{"compound": "monoclinic In2Li2SSe3", "space_group": "No. 5", "method": "PW91", "conduction-band effective mass [m_0]": 0.23}
{"compound": "monoclinic Li3NaC2O6", "space_group": "No. 12", "system": "P = 12 GPa", "method": "DFT (PBE)", "conduction-band effective mass [m_0]": 1.78}
{"compound": "monoclinic NiPS3", "space_group": "No. 12", "system": "(001) in-plane biaxial strain of +0.5%", "method": "DFT-LDA", "remark": "doubtful: the gap is so narrow that the bands may be inverted", "conduction-band effective mass [m_0]": 1.17}
{"compound": "orthorhombic SnSi3O8", "space_group": "No. 71", "method": "DFT-LDA", "conduction-band effective mass [m_0]": 0.36}
{"compound": "monoclinic SnAl2Zn3O8", "space_group": "No. 8", "method": "DFT (PBEsol)", "conduction-band effective mass [m_0]": 0.27}
{"compound": "Mg2GeSe6S", "system": "2D sheet", "method": "DFT (PBE)", "conduction-band effective mass [m_0]": 0.38}
{"compound": "triclinic ZrHf3O8", "space_group": "No. 1", "system": "applied [010]–[001] shear of +1.5%", "method": "DFT (r2SCAN)", "conduction-band effective mass [m_0]": 1.47}
{"compound": "orthorhombic Ta2O5", "space_group": "No. 59", "system": "-1.5% axial strain in the [010] direction", "method": "DFT (PBE)", "conduction-band effective mass [m_0]": 0.48}
{"compound": "GeSiO4", "space_group": "C2221", "system": "+2% uniaxial strain along [001], other dimensions held", "method": "DFT (PBEsol)", "conduction-band effective mass [m_0]": 0.53}
{"compound": "trigonal GeSi7C8", "space_group": "No. 156", "method": "DFT (PBE)", "conduction-band effective mass [m_0]": 0.35}
{"compound": "CsBa2PCl2", "space_group": "P-6m2", "method": "PBEsol+D3(BJ)", "conduction-band effective mass [m_0]": 0.49}
{"compound": "SnSiO4", "space_group": "C2", "system": "+3% biaxial strain in the (100) plane, other dimensions held", "method": "vdW-DF-cx", "conduction-band effective mass [m_0]": 0.66}
{"compound": "orthorhombic HfAl2MgO6", "space_group": "No. 51", "system": "Pmma-ordered, unlike-pair fraction 67%", "method": "DFT (PBEsol)", "conduction-band effective mass [m_0]": 0.80}
{"compound": "monoclinic PdPtSe2S2", "space_group": "No. 14", "system": "(001) plane strained biaxially by +1.6%, remaining dimensions unchanged", "method": "DFT-LDA", "remark": "doubtful: the k-points may have missed a band edge, or a crossing of bands", "conduction-band effective mass [m_0]": 0.83}
{"compound": "Ge5SiN8", "space_group": "I-4", "method": "DFT (PBE)", "conduction-band effective mass [m_0]": 0.24}
{"compound": "ZnSnO2", "space_group": "P4mm", "system": "at 3 GPa", "method": "rev-vdW-DF2", "conduction-band effective mass [m_0]": 0.47}
{"compound": "MgCd2HgSe4", "space_group": "Pmm2", "method": "DFT (PBE)", "conduction-band effective mass [m_0]": 0.06}
{"compound": "rhombohedral ZrMnO3", "space_group": "No. 148", "system": "same cell size and shape as MnTiO3", "method": "DFT (PBE)", "remark": "doubtful", "conduction-band effective mass [m_0]": 1.66}
{"compound": "tetragonal Mg2HgSeTe2", "space_group": "No. 119", "method": "DFT (PBE)", "conduction-band effective mass [m_0]": 0.09}
{"compound": "tetragonal Ti2CaBaO6", "space_group": "No. 99", "method": "DFT (PBE)", "remark": "doubtful", "conduction-band effective mass [m_0]": 0.71}
{"compound": "LaScInN3", "space_group": "Imm2", "method": "DFT (PBEsol)", "remark": "doubtful: the gap is so narrow that the bands may be inverted", "conduction-band effective mass [m_0]": 0.22}
{"compound": "BaCaMg4P4", "space_group": "P2/m", "system": "+2% biaxial strain in the (100) plane", "method": "PBE+D3", "conduction-band effective mass [m_0]": 0.34}
{"compound": "rhombohedral NbLi2AsO6", "space_group": "No. 146", "method": "DFT (PBEsol)", "conduction-band effective mass [m_0]": 1.10}
{"compound": "trigonal Ga3P2As", "space_group": "No. 156", "system": "(0001) in-plane biaxial strain of -0.8%", "method": "DFT (PBEsol)", "conduction-band effective mass [m_0]": 0.18}